First-principles data

r2SCAN+rVV10 gives a loss peak (mostly the Si-H stretch of SiH bonded to three Si) in the infrared difference spectrum (after less before, reacting groups only, field normal to the surface, 20 cm-1 line width) of the step Si-H* + BCl3 → Si-BCl2* + HCl on Si(100)-(2×1) with the dangling bond of each dimer atom saturated by H (slab model with a cell area of 1.2 nm²) (remark: the product may have lower forms) a harmonic wavenumber of 2156 cm-1.

PBEsol gives the band of the rock of CH3 bonded to Si (mixed with the antisymmetric Si-C stretch of CH3 bonded to Si; skeletal bend at Si bonded to three C and O; the 2nd highest in wavenumber of 3 such; 8 modes per cell) on alpha-cristobalite SiO2(101) with mixed OSiMe3/OH termination (2.4 and 2.4 groups/nm², respectively) (slab model with a cell area of 1.6 nm²) (remark: such values missed their lab check in r2SCAN+rVV10; one of several forms of this termination) a harmonic wavenumber (intensity-weighted mean) of 741 cm-1.

r2SCAN predicts that the Si_Hf-Sn_Hf complex in monoclinic HfO2 (charge 0, C1 symmetry, local vibrational mode: the 3rd highest of 3) (remark: its lab check passed, but had no case like this; may lie within the host's longitudinal optical band) has a harmonic wavenumber of 842 cm-1 and a harmonic wavenumber (³⁰Si in place of ²⁸Si at the defect's Si) of 834 cm-1.

rev-vdW-DF2 predicts that the band of the skeletal bend at N bonded to two C and Hf (mixed with the skeletal bend at Hf bonded to three N and O; rock of CH3 bonded to C; 2 modes per cell) at the reacting site after the step O-H* + Hf(NEtMe)4 → O-Hf(NEtMe)3* + HNEtMe on Ge(100)-(2×1) surface made up of H–Ge–Ge–OH dimers with all OH groups on one side of the row (slab model with a cell area of 1.3 nm²) (remark: the product may have lower forms) has a harmonic wavenumber (intensity-weighted mean) of 432 cm-1.

HSE06 at r2SCAN's lattice gives the C_i defect in β-N4Si3 (charge +3, Cs symmetry, local vibrational mode: the highest of 3) a harmonic wavenumber of 1278 cm-1.

PBEsol predicts that the band of the O-H stretch of OH bonded to two Al (the higher in wavenumber of 2 such; 2 modes per cell) at the reacting site before the step O-H* + HfCl4 → O-HfCl3* + HCl on hydroxylated α-Al2O3(0001), with 15.3 bridging OH per nm² (1.4 nm² cell) (remark: such values missed their lab check in r2SCAN+rVV10) has a harmonic wavenumber (intensity-weighted mean) of 3757 cm-1.

ωB97X-D3(BJ) gives gaseous AuCl3⁻ (doublet, anion of: gold trichloride) a harmonic wavenumber (mode 1 of 6 in ascending order) of 78 cm-1, a harmonic wavenumber (mode 2 of 6 in ascending order) of 98 cm-1, a harmonic wavenumber (mode 3 of 6 in ascending order) of 105 cm-1, a harmonic wavenumber (mode 4 of 6 in ascending order) of 274 cm-1, a harmonic wavenumber (mode 5 of 6 in ascending order) of 323 cm-1 and a harmonic wavenumber (mode 6 of 6 in ascending order) of 340 cm-1.

r2SCAN+rVV10 predicts that the band of the bend of OH bonded to Hf and In (the lower in wavenumber of 2 such; one mode per cell) at the reacting site after the step O-H* + HfCl4 → O-HfCl3* + HCl on hydroxylated bixbyite In2O3(111) slab carrying 3.4 bridge-bonded OH per nm² (slab model with a cell area of 1.8 nm²) (remark: such values missed their lab check in r2SCAN+rVV10; the product may have lower forms) has a harmonic wavenumber of 517 cm-1 and a harmonic wavenumber with D in place of H of 446 cm-1.

r2SCAN predicts that the C_i defect in monoclinic O2Zr (space group P2_1/c) (charge +4, C1 symmetry, local vibrational mode: the 4th highest of 4) (remark: its lab check passed, but had no case like this; the structure may be metastable in r2SCAN; may lie within the host's longitudinal optical band) has a harmonic wavenumber of 847 cm-1 and a harmonic wavenumber (¹³C in place of ¹²C at the defect's C) of 825 cm-1.

PBEsol gives the band of the symmetric N-H stretch of weakly hydrogen-bonded NH2 bonded to Al (6 modes per cell) on AlN(0001), with NH2 on three in four of the top Al atoms and NH3 on the rest (1.0 nm² cell) (remark: the slab has an unscreened polarization field) a harmonic wavenumber (intensity-weighted mean) of 3357 cm-1.